Within r²SCAN, the (11-21) surface of Mg2Au (P6222) is found to have a work function of 3.89 eV.